Computed values

Compound  Symmetry  Case  Functional  Remark  Result  experiment
CrB-type YGe  Cmcm, No. 63  interstitial N atom (N$_{\mathrm{i}}$)  r2SCAN  -  binding energy of a single interstitial N atom 1.01 eV; excess volume of the cell with one added N atom over the pristine cell 7.1 Å³; total magnetic moment of the cell with one extra N atom relative to the pristine cell 0.00 μ_B  -
Ti2Ge  P63/mmc  -  r2SCAN  -  bulk elastic modulus 137 GPa  -
Ni$_{2}$RuWRe$_{2}$O$_{11}$F  P-1, No. 2  -  r2SCAN  -  calculated minimum direct band gap 0.37 eV  -
LaTiSbO$_{6}$ (0001) surface  P312, No. 149  -  r2SCAN  perhaps lowered by a distortion  surface energy 1.18 J m-2  -
YCo$_{3}$Si$_{2}$  P6/mmm, No. 191  -  the learned potential PET-OMATPES, at its own relaxed structure and not DFT's  -  mean atomic volume of the MLFF-optimized structure 13.34 A^3/atom; MLIP formation energy (MLIP-relaxed structures) -0.606 eV per atom; formation energy with respect to competing phases, with relaxations and energies from the same ML interatomic potential 34 meV per atom  -
VSbO$_{5}$  P-1, No. 2  -  r2SCAN  -  calculated density 4.18 g/cm^3; energy of cohesion 5.04 eV per atom  -
Zn$_{2}$PtO$_{4}$  P4$_{1}$22, No. 91  -  HSE06  -  calculated minimum direct band gap 3.52 eV; calculated SOC-corrected band gap 3.48 eV  -
Sr$_{2}$GeNbO$_{6}$  Fm-3m, No. 225  ISPIN = 1  r2SCAN  -  calculated density 6.01 g/cm^3; energy of cohesion 5.81 eV per atom; density of states at the Fermi level 0.597 per eV per atom  -
As$_{2}$Te$_{2}$Se  R-3m, No. 166  -  HSE06  -  calculated minimum direct band gap 0.76 eV; calculated SOC-corrected band gap 0.51 eV  As2Te2Se (amorphous): optical gap = 0.83 eV (298 K, photon energy where absorption coefficient is about 8 cm-1, optical transmission)
La$_{2}$NiHfO$_{6}$  P2$_{1}$/c, No. 14  -  r2SCAN+U  -  volume 13.1 A^3/atom  -
Hf$_{3}$Os$_{2}$Pd$_{2}$ (001) surface  I4/mmm, No. 139  -  r2SCAN  -  workfunction 4.80 eV  -
ThIr2  Fd-3m  -  r2SCAN  -  mean energy for a set of vacant lattice sites 1.23 eV  -
CsRb$_{5}$BaBi$_{4}$Zr$_{4}$O$_{18}$  P2/m, No. 10  -  r2SCAN  -  elongation of the equilibrium crystal shape 1.07; flatness of the Wulff polyhedron 8.19; area fraction of the dominant facet family in the Wulff shape 80 %  -
Bi$_{2}$SF$_{4}$  R-3m, No. 166  -  r2SCAN+rVV10  -  calculated density 8.39 g/cm^3; E$_{hull}$ (compound itself excluded from the hull) 61 meV per atom; energy of cohesion 3.76 eV per atom  -
GdV$_{3}$O$_{6}$  C2/m, No. 12  -  r2SCAN  -  calculated density 5.60 g/cm^3; E$_{hull}$ (compound itself excluded from the hull) 59 meV per atom; energy of cohesion 6.40 eV per atom  -
NaTi$_{2}$N$_{3}$  Cmc2$_{1}$, No. 36  -  r2SCAN  -  calculated density 3.31 g/cm^3; E$_{hull}$ (compound itself excluded from the hull) 79 meV per atom; energy of cohesion 5.56 eV per atom  -
LaSi$_{2}$  P6/mmm, No. 191  -  r2SCAN+rVV10  -  volume 21.5 A^3/atom  -
CsHgBr$_{2}$Cl (101) surface  P4/mmm, No. 123  -  RPBE  relaxed again to a volume 15% larger than its try's  hydrogen adsorption energy calculated with the RPBE functional 1.03 eV; adsorption energy of OH calculated with the RPBE functional 2.44 eV; relative adsorption energy E$_{ad}$(H) − E$_{ad}$(OH) at the RPBE level -1.42 eV  -
Fr$_{2}$HgO$_{2}$  I4/mmm, No. 139  -  r2SCAN+rVV10  -  volume 29.1 A^3/atom  -
SrO  P4/mnc  -  r2SCAN  -  area-weighted mean surface energy from the Wulff construction 0.61 J m-2; area fraction of the dominant facet family in the Wulff shape 52 %; flatness of the Wulff polyhedron 1.89; elongation of the equilibrium crystal shape 1; degree of sphericity of the equilibrium crystal habit 0.81; energy of formation for a particle 5 nanometres in size -2.768 eV per atom  -
NaAlTe$_{2}$ (100) surface  I4/mcm, No. 140  -  r2SCAN+rVV10  -  surface energy 0.26 J m-2  -
Ca$_{3}$VO$_{4}$  I4/mmm, No. 139  -  r2SCAN+U  -  bulk elastic modulus 130 GPa  -
Cu2Al2TeS3  C2  -  r2SCAN  -  calculated density 4.14 g/cm^3; E$_{hull}$ (compound itself excluded from the hull) 46 meV per atom; energy of cohesion 4.05 eV per atom  -
Ag$_{7}$MnGaSn$_{3}$Te$_{4}$Se$_{8}$  P1, No. 1  -  HSE06  -  calculated bandgap energy 1.00 eV  -